Simulation summary

gaseous MoCpMe(CO), name: carbonyl(cyclopentadienyl)(methyl)molybdenum by ωB97M-V//ωB97X-D3(BJ) (remark: a ground state's spin is unsure) -> ground-state spin multiplicity 3